Simulation summary

intermetallic GdIrIn (P31m, #157) by DFT-PBEsol => lattice constant a 7.434 Å, lattice constant c 3.944 Å